Simulation summary

Task: estimate the r²SCAN+SOC result for conduction electrons in Nb2TiUO10 (Fddd, no. 70) (remark: The electrons are so heavy that they may hop rather than move in bands, which the calculation assumes).
Answer: thermopower at 600 K for a doping level of 1e+18 cm⁻³ -833 uV/K, thermopower at 600 K for a doping level of 1e+19 cm⁻³ -634 uV/K, thermopower at 600 K for a doping level of 1e+20 cm⁻³ -436 uV/K and thermopower at 600 K for a doping level of 1e+21 cm⁻³ -234 uV/K